Simulation summary

## clean Pd(111), etch step CCl4(g) → CCl3 (on 2 Pd) + Cl (on 3 Pd), where the CCl3 is held only through its Cl, with no bond from its C to the surface (CCl4 breaking its C-Cl bond), 1.05 nm² cell
rev-vdW-DF2//r²SCAN+rVV10 results
remark: not checked against measurements; a far lower form of the product probably exists; its electronic state is in doubt
energy of the product relative to the separated reactants: -0.75 eV

## the reaction Al(CH3)Br* → AlBr* + CH3* on Mo(110)
r²SCAN+rVV10//rev-vdW-DF2 results
remark: this method puts whole depositions too far uphill; a bond is so stretched that an adsorbate may be little more than its pieces
ΔE_r (each adsorbed species calculated separately): 0.09 eV

## elementary step Ti(CH3)Cl3* + SiH3* → Ti(CH3)Cl2* + SiH3Cl* on Si-terminated C54-TiSi2(111)
optB88-vdW//rev-vdW-DF2 results
remark: this method puts whole depositions too far uphill; a pose that displaces a surface atom is lower; a pose with a barely broken bond is lower
ΔE_r (each adsorbed species calculated separately): 0.62 eV

## dissociation of Ta(N(CH3)2)* into Ta* and N(CH3)2* on Si-terminated TaSi2(10-12)
optB88-vdW//rev-vdW-DF2 results
remark: this method puts whole depositions too far uphill
ΔE_r (each adsorbed species calculated separately): 0.67 eV